AlGa2Sb3(100) surface in Cmc2_1, film thickness 6.5 Å by r²SCAN+D3(BJ)-ATM → VBM depth below vacuum 5.2 eV
AlPtMnTi(110) surface in F-43m, film thickness 8.5 Å by HISS → VBM depth below vacuum 5.0 eV
HgSr2AsSb(100) surface in Cmc2_1, film thickness 6.9 Å by r²SCAN → VBM depth below vacuum 4.1 eV
Al2Ga2AsSb3(010) surface in Cm, film thickness 4.3 Å by HSE → VBM depth below vacuum 5.5 eV